Computed values

Task: estimate the rev-vdW-DF2 result for *MoO$_2$F → *MoO$_2$ + *F over Mo(110) (remark: this method missed its lab check).
Answer: activation barrier relative to the adsorbed reactant 0.65 eV

Task: estimate the RPBE//rev-vdW-DF2 result for *COOH → *CO$_2$ + *H over Ir(111).
Answer: activation barrier relative to the adsorbed reactant 1.10 eV

Task: estimate the rev-vdW-DF2 result for the reaction RuCp2* → Ru(cyclo[CCHCHCHCH])(Cp)* + H* on Ru(0001) precovered with 5.0 O per nm² (1.59 nm² cell) (remark: this method missed its lab check on clean surfaces' barriers).
Answer: activation barrier relative to the adsorbed reactant 0.29 eV and change in apparent activation energy relative to the clean surface, both measured from the gas phase 0.13 eV

Task: estimate the rev-vdW-DF2 result for CH$_3$C(CH$_2$)(CH$_3$)N* → CH$_3$C(CH$_3$)N* + CH$_2$* on W(110) (remark: this method missed its lab check).
Answer: activation barrier relative to the adsorbed reactant 0.55 eV

Q: What does rev-vdW-DF2 give for the reaction Al(N(CH3)2)(EtCp)* → Al(EtCp)* + N(CH3)2* on Al/Ir-terminated IrAl(110) (remark: this method missed its lab check; the barrier may be far too high, as the path may not begin at the reactant's lowest pose)?
A: The activation barrier relative to the adsorbed reactant is 1.06 eV.

Q: What does optB88-vdW//rev-vdW-DF2 give for the reaction Al(Me-amd)I* → AlI* + Me-amd* on Al/Sc-terminated Al3Sc(111) (Me-amd: N,N'-dimethylacetamidinate) (remark: the same calculation in rev-vdW-DF2 missed its lab check; DFT didn't follow the whole path)?
A: The activation barrier relative to the adsorbed reactant is 0.49 eV.

Task: estimate the optB88-vdW//rev-vdW-DF2 result for the dissociation of adsorbed cyclo[CH(SiCl)CHCHCHCH] into adsorbed Cp and SiCl on Si-terminated IrSi(011) (lattice parameters b < a < c) (remark: the same calculation in rev-vdW-DF2 missed its lab check).
Answer: activation barrier relative to the adsorbed reactant 0.70 eV

Task: estimate the rev-vdW-DF2 result for the dissociation of adsorbed cyclo[CH(SiH$_3$)CHCHCHCH] into adsorbed Cp and SiH$_3$ on Si-terminated PtSi(011) (lattice parameters b < a < c) (remark: this method missed its lab check).
Answer: activation barrier relative to the adsorbed reactant 1.53 eV and TS energy vs. gas-phase reactant -0.49 eV

Task: estimate the r2SCAN+rVV10//rev-vdW-DF2 result for the elementary step Rh(C$_2$H$_4$)(acac)* → Rh(C$_2$H$_4$)* + acac* over the Rh(211) slab (acac: acetylacetonate) (remark: the same calculation in rev-vdW-DF2 missed its lab check; the slab's lower magnetic state isn't used).
Answer: activation barrier relative to the adsorbed reactant 0.33 eV

Task: estimate the rev-vdW-DF2 result for the splitting of surface-bound MoN(PF$_3$) into surface-bound Mo(PF$_3$) and one nitrogen adatom on the (001) face of beta-Mo$_2$N terminated by molybdenum and nitrogen (remark: this method missed its lab check).
Answer: activation barrier relative to the adsorbed reactant 0.79 eV

Q: What does r2SCAN+rVV10//rev-vdW-DF2 give for the reaction C2* → 2 C* on Si-terminated C49-TiSi2(021) (axes a < c < b) (remark: the same calculation in rev-vdW-DF2 missed its lab check)?
A: The activation barrier relative to the adsorbed reactant is 0.98 eV.

Task: estimate the r2SCAN+rVV10//rev-vdW-DF2 result for the reaction SiBr2I2* → SiBrI2* + Br* on Si-terminated tetragonal WSi2(112) (remark: the same calculation in rev-vdW-DF2 missed its lab check; an adsorbate has partly split; a pose with a barely broken bond is lower).
Answer: activation barrier relative to the adsorbed reactant 0.22 eV

Q: What does r2SCAN+rVV10//rev-vdW-DF2 give for the reaction Ti(NH)Br4* → TiBr4* + NH* on N/Ti-terminated TiN(100) (remark: the same calculation in rev-vdW-DF2 missed its lab check)?
A: The activation barrier relative to the adsorbed reactant is 2.27 eV.

Task: estimate the rev-vdW-DF2 result for the reaction Ta(NH)F3* → TaNF3* + H* on N-terminated ε-TaN(10-11) (remark: this method missed its lab check).
Answer: activation barrier relative to the adsorbed reactant 0.85 eV

Task: estimate the optB88-vdW//rev-vdW-DF2 result for the reaction Me-amd* → CH3NC(CH3)NCH2* + H* on Al-terminated θ-CuAl2(001) (Me-amd: N,N'-dimethylacetamidinate) (remark: the same calculation in rev-vdW-DF2 missed its lab check).
Answer: activation barrier relative to the adsorbed reactant 1.05 eV

Task: estimate the r2SCAN+rVV10//rev-vdW-DF2 result for the reaction Al(N(CH3)2)2(EtCp)* → Al(N(CH3)2)(EtCp)* + N(CH3)2* on Al/Co-terminated CoAl(110) (remark: the same calculation in rev-vdW-DF2 missed its lab check; the slab's lower magnetic state isn't used).
Answer: activation barrier relative to the adsorbed reactant 0.97 eV and TS energy vs. gas-phase reactant -2.93 eV

Q: What does r2SCAN+rVV10//rev-vdW-DF2 give for the reaction CH3NH2* → CH3NH* + H* on Ni/Si-terminated NiSi(010) (axes b < a < c) (remark: the same calculation in rev-vdW-DF2 missed its lab check)?
A: The activation barrier relative to the adsorbed reactant is 0.65 eV and the TS energy vs. gas-phase reactant is -0.99 eV.

Q: What does r2SCAN+rVV10//rev-vdW-DF2 give for the reaction AlBrI2* → AlBrI* + I* on Al-terminated Al3Ta(110) (remark: the same calculation in rev-vdW-DF2 missed its lab check)?
A: The activation barrier relative to the adsorbed reactant is 0.39 eV and the TS energy vs. gas-phase reactant is -2.31 eV.

Q: What does optB88-vdW//rev-vdW-DF2 give for the reaction Co(tmeda)Cl2* → Co(tmeda)Cl* + Cl* on Co/Si-terminated CoSi(100) (tmeda: tetramethylethylenediamine) (remark: the same calculation in rev-vdW-DF2 missed its lab check; the top lies below the separated reactants or products)?
A: The activation barrier relative to the adsorbed reactant is 0.13 eV and the TS energy vs. gas-phase reactant is -3.52 eV.

Q: What does optB88-vdW//rev-vdW-DF2 give for the cyclo[C(CH$_2$CH$_3$)(SiCl)CHCHCHCH](ad) → C2H5C5H4(ad) + SiCl(ad) reaction on the Ni termination of δ-Ni$_2$Si(100) (unit cell with b < a < c) (remark: the same calculation in rev-vdW-DF2 missed its lab check; a lower path, on which other bonds change too, may exist)?
A: The activation barrier relative to the adsorbed reactant is 1.03 eV.

Task: estimate the RPBE//rev-vdW-DF2 result for cleavage of iodine from surface-bound TaI$_3$, with TaI$_2$ and I both staying adsorbed, on TaSi$_2$(10$\bar{1}$2) terminated by silicon (remark: the surface itself rearranges; the top lies below the separated reactants or products).
Answer: activation barrier relative to the adsorbed reactant 0.12 eV

Task: estimate the r2SCAN+rVV10//rev-vdW-DF2 result for the reaction SiBr2Cl2* → SiBr2Cl* + Cl* on Si-terminated hexagonal MoSi2(10-11) (remark: the same calculation in rev-vdW-DF2 missed its lab check).
Answer: activation barrier relative to the adsorbed reactant 0.88 eV and TS energy vs. gas-phase reactant 0.37 eV

Task: estimate the RPBE//rev-vdW-DF2 result for the dissociation of adsorbed SiH$_2$N(CH$_3$)$_2$ into adsorbed N(CH$_3$)$_2$ and SiH$_2$ on the Si-terminated Mo$_5$Si$_3$(110) surface.
Answer: activation barrier relative to the adsorbed reactant 1.03 eV

Task: estimate the RPBE//rev-vdW-DF2 result for scission of a ring bond in cyclo[CCHCHCHCH]*, yielding CHCHCHCHC*, on Ni(111).
Answer: activation barrier relative to the adsorbed reactant 0.70 eV

Q: What does RPBE//rev-vdW-DF2 give for the reaction CH3CH(CH3)NC(CH3)(O)NCH(CH3)CH3* → iPr-amd* + O* on Cu(111) (iPr-amd: N,N'-diisopropylacetamidinate)?
A: The activation barrier relative to the adsorbed reactant is 0.15 eV.

Task: estimate the RPBE//rev-vdW-DF2 result for the surface reaction Ru(CH$_3$C(CH$_2$)CH$_3$)Cl(CO)$_3$(ads) → RuCl(CO)$_3$(ads) + CH$_3$C(CH$_2$)CH$_3$(ads) on Al-terminated RuAl(100) (remark: only an estimate, as no saddle converged).
Answer: activation barrier relative to the adsorbed reactant 0.12 eV

Q: What does RPBE//rev-vdW-DF2 give for the reaction Ru(Me-amd)2(CO)2* → Ru(Me-amd)(CO)2* + Me-amd* on Ru/Si-terminated CsCl-type RuSi(110) (Me-amd: N,N'-dimethylacetamidinate) (remark: DFT didn't follow the whole path; the reactant is unbound in this method, so this means little)?
A: The activation barrier relative to the adsorbed reactant is 1.37 eV.

Q: What does rev-vdW-DF2 give for the dissociation step *Rh(CH$_3$)(PF$_3$)$_2$ → *Rh(PF$_3$)$_2$ + *CH$_3$ on the (110) facet of RhAl terminated by both Al and Rh (remark: this method missed its lab check)?
A: The activation barrier relative to the adsorbed reactant is 0.12 eV.

Q: What does RPBE//rev-vdW-DF2 give for the elementary step cyclo[CCHCHCHCH]* ⟶ CHCHCHCCH* on the Si-terminated (111) facet of NiSi$_2$?
A: The activation barrier relative to the adsorbed reactant is 2.00 eV.

Task: estimate the r2SCAN+rVV10//rev-vdW-DF2 result for CCCC* → CCC* + C* on Al-terminated Al$_3$Ti(110) (remark: the same calculation in rev-vdW-DF2 missed its lab check; the surface itself rearranges).
Answer: activation barrier relative to the adsorbed reactant 0.53 eV

Task: estimate the r2SCAN+rVV10//rev-vdW-DF2 result for CCCCC* → CCCC* + C* on Si-terminated NbSi$_2$(10$\bar{1}$2) (remark: the same calculation in rev-vdW-DF2 missed its lab check; the surface itself rearranges).
Answer: activation barrier relative to the adsorbed reactant 1.43 eV

Task: estimate the rev-vdW-DF2 result for the surface reaction HCHO(ads) → HCO(ads) + H(ads) on ScSi(010) with mixed Sc/Si termination (c < a < b) (remark: this method missed its lab check).
Answer: activation barrier relative to the adsorbed reactant 0.94 eV and TS energy vs. gas-phase reactant -1.20 eV